Simulation summary

HSE06 hybrid DFT run on Ga3AlBi4 (P-43m) finished: net moment = 0.00 μB/atom
Slack's formula on r2SCAN's elastic constants run on pyrite-type ZnSe2 (Pa-3) finished: lattice thermal conductivity at 300 K by Slack's formula = 2.5 W/(m K)
r2SCAN meta-GGA run on SrIrIn4 (Pmma) finished: width of the hyperbolic range of photon energy = 0.00 eV, chroma C* = 3, lightness L* = 83, redness a* = -2, yellowness b* = 3, least plasma energy over polarisations = 2.96 eV
r2SCAN meta-GGA run on Ni5Ge (Cmmm) finished: calculated band gap = 0.00 eV
r2SCAN+U run on NiGeO2 (P1) (remark: without LO-TO splitting) finished: top optical phonon = 763 cm-1
r2SCAN+U run on Li2Mn3(BO3)3 (P-1) finished: largest atomic moment = 4.17 μB, magnetisation = 0.00 T, lead of parallel spins over the best other order = -3 meV per magnetic atom
perturbation theory (r2SCAN) run on Ba2InO3I (P4/nmm), temperature: 600, bands: hse06, carriers: holes, doping: 19 finished: electronic permittivity, as AMSET was given it = 4.1
r2SCAN meta-GGA run on In2Se2S (I41md) finished: lattice thermal conductivity in its best direction at 300 K by the Boltzmann equation in r2SCAN = 1.40 W/(m K)
r2SCAN meta-GGA run on YZr3Ir2 (Fd-3m), (100) face finished: surface energy = 1.62 J/m2
r2SCAN meta-GGA run on Ti4AsN3 (P6_3/mmc) finished: net moment = 0.00 μB/atom
r2SCAN meta-GGA run on CaCuAs2 (Pnma) finished: plasma energy in r2SCAN = 3.25 eV, resistivity at 300 K of a square wire 8 nm wide in r2SCAN = 56.4 μΩ cm, phonon-limited resistivity at 77 K by Ziman's formula in r2SCAN = 11.09 μΩ cm, Drude lifetime of the electrons at 300 K in r2SCAN = 7.6 fs, rise of the phonon-limited resistivity with temperature at 300 K in r2SCAN = 0.353 % per K, ratio of the highest to the lowest resistivity by direction in r2SCAN = 3.63
HSE06 hybrid DFT run on TlBaIO6 (P312) finished: calculated band gap = 3.38 eV
r2SCAN meta-GGA run on Ho3Rh3Ga8 (Immm), (011) surface finished: surface energy = 1.39 J/m2
HSE06 hybrid DFT run on Mg3CdO4 (Pmn2_1) finished: calculated band gap = 3.72 eV
phonons alone in PBEsol, at 300 K run on WRu3 (P6_3/mmc) finished: mean free path of electrons at 300 K = 3.9 nm
HSE06 hybrid DFT run on MgSc4S7 (Cm) finished: calculated least direct gap = 1.89 eV